HSE06 on r2SCAN geometries gives an O atom (bonded to 2 Ga and 1 Zn; 2.69 Å from the defect) at an O vacancy (charge 0; the missing O was bonded to 3 Ga; nearest metals Ga at 1.5 Å, Ga at 1.7 Å, Ga at 2.4 Å, Ga at 3.1 Å and Ga at 3.4 Å) in amorphous GaZnO_x (Ga/Zn = 5/1) (remark: such values missed their lab check; a learned potential made the glass) a ¹⁷O quadrupolar coupling constant C_Q of 5.33 MHz.